DFT results

At the GAM level, Ti3TaCd2C2 (P3m1) shows a density of states within about 0.2 eV of the Fermi level of 0.642 states/eV per atom.